Calculated properties

We ran DFT-PBEsol on ordered ScTe₀.₅S₀.₅ [R3m] (+1% equibiaxial strain in (112̄0)) and found that its mean Fermi velocity is 2.906 10⁵ m/s, its energy relative to the unstrained cell is 2.326 meV/atom and its mean in-plane stress, positive in tension is 1.802 GPa.
When HgZn₃Se₂Te₂ [P3m1] (-1.5% axial strain in the [112̄0] direction) is calculated with DFT-r2SCAN, the volume is 27.0 Å³/atom.
When VMoN2 [Pnnm] is calculated with RPA@r2SCAN (remark: doubtful: it includes the strain energy of another functional's geometry), the formation energy is -0.73 eV/atom.
When NaTlSe₂ [P6̄m2] is calculated with r2SCAN-L, the formation energy is -0.65 eV/atom.
We ran GAM on TiNbNi₂Zn₂ [P3̄m1] (under 20 GPa) (remark: doubtful) and found that its density of states within about 0.2 eV of the Fermi level is 0.419 states/eV per atom.
When RbHS [P21/m] (on the lattice of CsHS) is calculated with DFT-r2SCAN, the lowest optical phonon at the zone centre (negative if imaginary) is 39.54 cm⁻¹, the mean electronic relative permittivity is 2.457 and the long-wavelength refractive index (mean over directions) is 1.567.
We ran DFT-r2SCAN on NbCuNi₆ [Cmmm] and found that its lattice constant a is 5.099 Å, its lattice constant b is 7.003 Å, its lattice constant c is 5.103 Å, its density is 9.269 g/cm³, its mean distance to the nearest neighbour is 2.490 Å and its shortest distance from Cu to its first shell of neighbours is 2.492 Å.
We ran GW (G0W0@r2SCAN) on hafnium disulfide [R3̄m] (-0.5% axial strain in the [0001] direction) and found that its calculated smallest direct gap is 3.358 eV.